1. unsupported (001) nanosheet comprising 6 cationic layers of m-Hf0.5Zr0.5O2 (P21/c), Hf/Zr planar ordering, 2×1 surface supercell, bare, 2 Dy_Hf and 1 V_O per 53 Å² cell, dopants in the outermost cation layer at the face that was at the lower vacuum level before doping: one-shot HSE06 on r2SCAN+rVV10 orbitals and geometries (remark: the same calculation in r2SCAN+rVV10 missed its lab check) segregation energy of dysprosium relative to the middle of the film, negative if favourable -0.709 eV per Dy
2. unsupported (100) nanosheet comprising 6 cationic layers of orthorhombic Pca21-ZrO2, polar c axis, 1×2 surface cell (51 Å²), unpassivated, 2 Dy_Zr + 1 V_O per cell, Dy in the surface cation layer: r2SCAN on r2SCAN+rVV10 geometries (remark: the same calculation in r2SCAN+rVV10 missed its lab check; the doped film is only metastable; the doped film is only metastable with the dopants in the middle; includes a rearrangement of a face with the dopants in the middle) segregation energy of dysprosium relative to the middle of the film, negative if favourable -0.358 eV per Dy